Simulation summary

We ran hybrid DFT (HSE06) on AuNiF6 (R-3) and found that its net magnetic moment is 0.12 μB per atom.
We ran PET-OMAD-S (machine-learned potential) on La2Ir3CuGa4 (P-4m2, no. 115) (biaxial ε∥ = +1%, (110) plane) and found that its energy relative to the unstrained cell is 0.558 meV/atom and its mean in-plane stress, positive in tension is 0.512 GPa.
We ran DFT (PBEsol) on n = 2 Ruddlesden–Popper Sr3Ti2O7 and found that its calculated smallest direct gap is 2.179 eV.
When Pb2FeSbO6 (Fm-3m) is calculated with PET-OMat-S (machine-learned potential) (remark: not the ground state), the longitudinal speed of sound in a polycrystal is 5.343 km/s, the transverse speed of sound in a polycrystal is 2.916 km/s and the elastic Debye temperature is 410.1 K.
When VFeCoGa (F-43m, no. 216) is calculated with DFT (PBEsol), the density of states within about 0.2 eV of the Fermi level is 0.822 states/eV per atom, the mean Fermi velocity is 1.487 10⁵ m/s, the spin polarisation near the Fermi level is 80.34 %, the largest spin moment on one atom is 0.549 μB, the magnetocrystalline anisotropy (positive for an easy axis) is 0.000 meV/atom and the magnetocrystalline anisotropy per volume (positive for an easy axis) is 0.000 MJ/m³.
We ran mBJ on BaZnO2 (P4/nmm, no. 129) and found that its median energy of the optical transitions is 9.282 eV.
We ran M06-SX on TiPt2S5Se (P3m1, no. 156) (biaxial ε∥ = -1%, (0001) plane) and found that its calculated smallest direct gap is 1.067 eV.
We ran DFT (PBEsol) on Mn2Al3Ga3 (C222) (-2.4% biaxial strain in the (001) plane) and found that its net magnetic moment is 0.44 μB per atom.
When Ni3Ge (P63/mmc) is calculated with DFT (r2SCAN), the formation energy is -0.21 eV per atom. Experiment gives Ni3Ge (Pm-3m) a formation enthalpy of -117 kJ/mol.
We ran GW (G₀W₀@r2SCAN) on C5FeO5 (C2/c, no. 15) (biaxial ε∥ = -1%, (001) plane) and found that its calculated band gap is 6.34 eV.
We ran DFT (PBEsol) on Al6AsP5 (Cm, no. 8) (uniaxial strain ε = -2% along [001]) and found that its mean electron effective mass is 0.32 electron masses.
When TaCu2Al5 (I4/mmm, no. 139) (at 6 GPa) is calculated with DFT (r2SCAN), the lattice constant a is 3.872 Å, the lattice constant c is 14.70 Å, the density is 6.674 g/cm³, the mean distance to the nearest neighbour is 2.574 Å and the mean distance from the Cu site to its 12 nearest neighbours is 2.605 Å.